In₂AlN₃ (#156) was studied in LDA, where its calculated width of the largest electronic gap close to EF equals 0.495 eV and its calculated gap between the highest occupied and lowest unoccupied levels equals 0.495 eV.
Within r2SCAN, Y at the Mo position (site 2 of 2) in beta′-MoO₃ (1 in every 8 substituted) is found to have a calculated width of the largest electronic gap close to EF of 1.325 eV and a calculated gap between the highest occupied and lowest unoccupied levels of 0.242 eV. Measurements on undoped MoO3 (Pnma) find an optical gap of 3.05 eV.
A neutral Cd monovacancy (site 2 of 4) in Cd₂HgTe₃ (#8) (36-atom supercell) was studied in HSE06, where its calculated width of the largest electronic gap close to EF equals 0.945 eV.
Within HSE06, Eu at the Gd position in Gd₂Ti₂O₇ (#227) (1 in every 8 substituted) (remark: doubtful) is found to have a calculated width of the largest electronic gap close to EF of 3.272 eV. Measurements on undoped Gd2Ti2O7 (cubic pyrochlore, Fd-3m) find a band gap of 3.5 eV.
KAg₃ZrSe₄ (#215) was studied in HSE06, where its calculated width of the largest electronic gap close to EF equals 2.131 eV and its calculated gap between the highest occupied and lowest unoccupied levels equals 2.131 eV.
Br at the O position (site 3 of 3) in CsNbP₂O₈ (#12) (1 in every 24 substituted) was studied in r2SCAN, where its calculated width of the largest electronic gap close to EF equals 2.885 eV and its calculated gap between the highest occupied and lowest unoccupied levels equals 0.520 eV.
Within HSE06, a neutral In monovacancy (site 2 of 6) in In₆P₂AsSb₃ (#25) (24-atom supercell) is found to have a calculated width of the largest electronic gap close to EF of 0.337 eV and a calculated gap between the highest occupied and lowest unoccupied levels of 0.000 eV.
A neutral Ga antisite on the In site (next to 2 P and 2 Sb) in In₂Ga₃P₂Sb₃ (#8) (30-atom supercell) was studied in TPSSh, where its calculated width of the largest electronic gap close to EF equals 0.544 eV and its calculated gap between the highest occupied and lowest unoccupied levels equals 0.544 eV.
Within HSE06, N substituting for O in cubic CdO2 (Pa-3) (1 in 16) (remark: doubtful) is found to have a calculated width of the largest electronic gap close to EF of 1.226 eV.
A neutral Zn vacancy (site 3 of 4) in Be2Zn4SeTe5 (Cm) (36-atom cell) was studied in r2SCAN, where its calculated width of the largest electronic gap close to EF equals 1.885 eV and its calculated gap between the highest occupied and lowest unoccupied levels equals 0.000 eV.
TiVO₃ (#155) was studied in TM, where its calculated width of the largest electronic gap close to EF equals 0.353 eV and its calculated gap between the highest occupied and lowest unoccupied levels equals 0.353 eV.
InAl₅As₆ (#1) was studied in DSH, where its calculated width of the largest electronic gap close to EF equals 2.207 eV and its calculated gap between the highest occupied and lowest unoccupied levels equals 2.207 eV.
Within r2SCAN, a neutral Pb vacancy (site 2 of 5) in Pb5Sn3SeTe7 (Cm) (48-atom cell) is found to have a calculated width of the largest electronic gap close to EF of 0.680 eV and a calculated gap between the highest occupied and lowest unoccupied levels of 0.000 eV.
S at the As position in B₄P₂AsSb (#115) (1 in every 8 substituted) was studied in HSE06, where its calculated width of the largest electronic gap close to EF equals 1.190 eV and its calculated gap between the highest occupied and lowest unoccupied levels equals 0.000 eV.
BaTiO₃ (#20) was studied in r²SCANh, where its calculated width of the largest electronic gap close to EF equals 3.339 eV and its calculated gap between the highest occupied and lowest unoccupied levels equals 3.339 eV. When BaTiO3 (tetragonal, P4mm) is measured, the band gap is 3.2 eV (approximate).
Within HSE06, Be₂Ge₂P₃As (#5) is found to have a calculated width of the largest electronic gap close to EF of 1.509 eV and a calculated gap between the highest occupied and lowest unoccupied levels of 1.509 eV.